Calculated properties

1. Sr₂CuWO₆ [C2/m]: r2SCAN density 6.88 g/cm³